First-principles data

Task: estimate the LDA result for OS$_5$Zn$_6$ (Pm) (remark: doubtful: it includes the strain energy of another functional's geometry).
Answer: ΔE$_f$ -0.96 eV atom⁻¹

Q: What does LAK give for Rh$_4$W (I4/mmm) (remark: doubtful: it includes the strain energy of another functional's geometry)?
A: The ΔE$_f$ is -0.03 eV atom⁻¹.

Q: What does LDA give for Ca$_2$N$_2$Ru (I4/mmm) (remark: doubtful: it includes the strain energy of another functional's geometry)?
A: The ΔE$_f$ is -0.77 eV atom⁻¹.

Task: estimate the AM05 result for Ni5Pb (R32).
Answer: ΔE$_f$ 0.14 eV atom⁻¹

Task: estimate the LDA result for Ba2Sr2Pd (P4/mmm) (remark: doubtful: the cell isn't fully relaxed).
Answer: ΔE$_f$ -0.17 eV atom⁻¹

Q: What does optB88-vdW give for Ti2MoGeSi5 (C2)?
A: The ΔE$_f$ is -0.32 eV atom⁻¹.

Q: What does LDA give for InMgPt$_2$ (Cmcm)?
A: The ΔE$_f$ is -0.70 eV atom⁻¹.

Task: estimate the MACE-MPA-0 (machine-learned potential) result for BaO$_3$P (R3m).
Answer: ΔE$_f$ -2.47 eV atom⁻¹

Task: estimate the r2SCAN+rVV10 result for AuLu$_3$O$_6$ (P-1).
Answer: ΔE$_f$ -3.04 eV atom⁻¹

Q: What does PBEsol give for Pt5Cu (P4/mmm)?
A: The ΔE$_f$ is -0.04 eV atom⁻¹.

Q: What does r2SCAN give for Al$_4$CuSi (R-3m)?
A: The ΔE$_f$ is -0.04 eV atom⁻¹.

Task: estimate the LDA result for NaHgSbS4 (I-4).
Answer: ΔE$_f$ -0.37 eV atom⁻¹